r2SCAN+rVV10 on rev-vdW-DF2 geometries run on bare Mo(110), ordered monolayer of the carboxylic acid C9H18O2 (R-COOH → RCOO* + ½ H2, R = octyl), 4.77 molecules per nm², 1 per cell (remark: not checked against measurements) finished: work function of the uncoated surface = 4.76 eV
BEEF-vdW on rev-vdW-DF2 geometries run on bare Cu(100), ordered monolayer of the thiol C12H10S (R-SH → RS* + ½ H2, R = biphenyl-4-yl), 4.51 molecules per nm², 2 per cell (remark: not checked against measurements) finished: work function of the uncoated surface = 4.73 eV